{"compound": "gaseous Cr(CO)2", "system": "name: dicarbonylchromium", "method": "PBE0-D3(BJ)//ωB97X-D3(BJ)", "remark": "a ground state's spin is unsure", "adiabatic EA [eV]": 0.77}
{"compound": "gaseous MgCp(NH3)", "system": "name: ammine(cyclopentadienyl)magnesium", "method": "ωB97M-V//ωB97X-D3(BJ)", "remark": "not checked against measurements", "adiabatic EA (anion relaxes to weakly associated fragments) [eV]": 0.89}
{"compound": "gaseous RuMe(CO)", "system": "name: carbonyl(methyl)ruthenium", "method": "B2GP-PLYP-D3(BJ)//ωB97X-D3(BJ)", "remark": "not checked against measurements; a ground state's spin is unsure; this method's vertical and adiabatic electronic energies are in an impossible order, so at least one is poor", "adiabatic EA [eV]": 1.22}
{"compound": "gaseous Ge(dmae)", "system": "name: (2-dimethylaminoethoxo)germanium", "method": "ωB97M-V//ωB97X-D3(BJ)", "remark": "not checked against measurements", "adiabatic electron affinity including structural rearrangement of the anion [eV]": 0.12}
{"compound": "gaseous As(NEtMe)2(OH)", "system": "name: bis(ethylmethylamino)(hydroxy)arsine", "method": "ωB97M-V//ωB97X-D3(BJ)", "remark": "not checked against measurements; the ion is at best metastable", "adiabatic EA [eV]": -0.67, "anion vertical detachment energy [eV]": 1.23}
{"compound": "gaseous NiO", "system": "name: nickel monoxide", "method": "CCSD(T)//ωB97X-D3(BJ)", "remark": "a ground state's spin is unsure", "adiabatic EA [eV]": 1.42}
{"compound": "gaseous WI6", "system": "name: tungsten hexaiodide", "method": "B2GP-PLYP-D3(BJ)//ωB97X-D3(BJ)", "remark": "not checked against measurements; the neutral has a lower form; this method's vertical and adiabatic electronic energies are in an impossible order, so at least one is poor", "adiabatic EA [eV]": 3.78}
{"compound": "gaseous BF(OH2)", "system": "name: aquafluoroboron", "method": "B2GP-PLYP-D3(BJ)//ωB97X-D3(BJ)", "remark": "not checked against measurements; the neutral has a lower form; this method's vertical and adiabatic electronic energies are in an impossible order, so at least one is poor", "adiabatic EA (anion relaxes to weakly associated fragments) [eV]": 2.47}
{"compound": "gaseous Fe(cod)", "system": "name: (1,5-cyclooctadiene)iron", "method": "r2SCAN-D4//ωB97X-D3(BJ)", "remark": "not checked against measurements; a ground state's spin is unsure; more diffuse functions might bind the anion more", "adiabatic EA [eV]": 0.23, "anion vertical detachment energy [eV]": 0.33}
{"compound": "gaseous ZrF4(NCMe)", "system": "name: (acetonitrile)tetrafluorozirconium", "method": "B2GP-PLYP-D3(BJ)//ωB97X-D3(BJ)", "remark": "not checked against measurements; the ion may have a lower form", "adiabatic electron affinity including structural rearrangement of the anion [eV]": 0.62}
{"compound": "gaseous AlH(AsH3)", "system": "name: (arsine)hydridoaluminium", "method": "CCSD(T)//ωB97X-D3(BJ)", "remark": "not checked against measurements; the neutral has a lower form; this method's vertical and adiabatic electronic energies are in an impossible order, so at least one is poor", "adiabatic electron affinity including structural rearrangement of the anion [eV]": 2.20}
{"compound": "gaseous YH(tBu)", "system": "name: (tert-butyl)hydridoyttrium", "method": "ωB97M-V//ωB97X-D3(BJ)", "remark": "not checked against measurements", "adiabatic electron affinity including structural rearrangement of the anion [eV]": 0.79}